Calculated properties

Within PET-OMat-S (machine-learned potential), AlCu11 (C2/m) is found to have a lowest optical phonon frequency at Γ (imaginary shown as negative) of 109.3 cm⁻¹.